DFT results

Calculations on a (101)-oriented surface of distrontium iridium tetroxide (I4/mmm) (top layer a half layer of O, then Sr) with r2SCAN yield a moment within spheres of topmost atoms (Ir) of 0.77 μB.
With r2SCAN, we obtain for a (001)-oriented surface of Ba2CuO3 (Immm) (top layer BaO, then CuO) a moment within spheres of topmost atoms (Cu) of 0.41 μB.
With r2SCAN, we obtain for a (110)-oriented surface of pentlandite-type Co8RhS8 (top layer a half layer of Co4S4, then Co4RhS4) a moment within spheres of topmost atoms (Co) of 1.56 μB.
With r2SCAN, we obtain for a (111)-oriented surface of CaCuO2 (Cmmm) (top layer a half layer of O, then O and CaCu) a moment within spheres of topmost atoms (Cu) of 0.05 μB.
Calculations on a (001)-oriented surface of calcium-ferrite-type CaCr2O4 (top layer O, then CaO) with r2SCAN+U yield a moment within spheres of topmost atoms (Cr) of 2.34 μB.
Calculations on a (110)-oriented surface of V2PdPt3 (Pmm2) (top layer V2PdPt3, then V2PdPt3) with r2SCAN yield a moment within spheres of topmost atoms (V) of 1.79 μB.
Calculations on a (001)-oriented surface of Y2Fe2B2C (C2/m) (top layer Y, then B) with r2SCAN yield a moment within spheres of topmost atoms (Fe) of 0.95 μB.
Calculations on a (12-1)-oriented surface of Mn2O(BO3) (P2_1/c) (top layer O, then O, O and 2 O) with r2SCAN+U yield a moment within spheres of topmost atoms (Mn) of 4.18 μB.
With r2SCAN, we obtain for the (112) surface of FeB (I41/amd) (ending in B over Fe) a moment within spheres of topmost atoms (Fe) of 2.34 μB.
With r2SCAN+U, we obtain for a (210)-oriented surface of MgW2O6 (Pmn2_1) (top layer O, then O and W2O) a moment within spheres of topmost atoms (W) of 0.34 μB.
Calculations on the (001) surface of Ca2FeN2 (C2/m) (ending in Ca over N) with r2SCAN yield a moment within spheres of topmost atoms (Fe) of 2.64 μB.
With r2SCAN, we obtain for the (001) surface of SrRuO3 (P21/m) (ending in O over Sr) a moment within spheres of topmost atoms (O) of 0.52 μB and a moment within spheres of topmost atoms (Ru) of 0.81 μB.